{"formula": "Si(100)-(2×1) with H-Si-Si-H surface dimers", "case": "reaction Si-H* + RuCp2 → Si-Ru(C5H5)* + CpH (ligand exchange on a hydrogen-ended surface), surface cell area 1.18 nm²", "xc": "rev-vdW-DF2//r2SCAN+rVV10", "remark": "not checked against measurements", "adsorption energy of the reactant before it reacts (negative values mean binding) [eV]": -0.53, "overall reaction energy, from separated reactants to separated products [eV]": 1.25}
{"formula": "a-SiO2 carrying 1.4 free OH nm⁻²", "case": "ligand transfer O* + SO2Cl2 → O-SO2Cl* + Cl*, which hands Cl to a top Si atom (originally bonded to 4 O), surface unit cell of 1.45 nm²", "xc": "RPBE//r2SCAN+rVV10", "remark": "not checked against measurements; one patch of a glass that a learned potential made; the site is in a strained three-membered ring; the surface is metastable, as it has a lower form", "ΔE_ads before reaction (negative if bound) [eV]": 0.29, "reaction energy with the separated reactants as the zero of energy [eV]": -0.24, "reaction energy ΔE = E(product) − E(separated reactants), most favorable site found [eV]": -0.38}